Simulation summary

Ca3PtGa3Sn2 (P31m, #157), substitutional In impurity at the Sn site, 1 in every 6 substituted by DFT (r2SCAN) => density of states within about 0.4 eV of the Fermi level 0.386 states/eV per atom
Nb3Ru5B2 (P4/mbm, #127), substitutional Cl impurity at the B site, 1 in every 8 substituted by r²SCAN+D3(BJ) => density of states within about 0.4 eV of the Fermi level 0.378 states/eV per atom
Ag2RhBr6 (P-31m, #162), neutral O interstitial defect, calculated in a cell of 27 atoms by r²SCAN+D3(BJ) => density of states within about 0.4 eV of the Fermi level 0.713 states/eV per atom
CrGa4 (Im-3m) by hybrid DFT (HSE06) => density of states within about 0.4 eV of the Fermi level 0.128 states/eV per atom